{"compound": "vitreous LaAlO3", "system": "one H2 molecule", "method": "transition-state theory on rev-vdW-DF2 on r2SCAN+rVV10 geometries", "remark": "not checked against measurements; a learned potential made the glass; for the intact gas, which may also react with the glass; uncertain by an order of magnitude or more; a real film may be far more permeable; in some cells the gas reacts beyond the saddle, or a lower path may be missing", "log10 of the permeation coefficient in mol/(m·s·Pa) (low-pressure limit, 25 °C, median of 5 cells)": -39.4, "log10 of the permeation coefficient in mol/(m·s·Pa) (low-pressure limit, 200 °C, median of 5 cells)": -29.9, "log10 of the permeation coefficient in mol/(m·s·Pa) (low-pressure limit, 400 °C, median of 5 cells)": -25.2}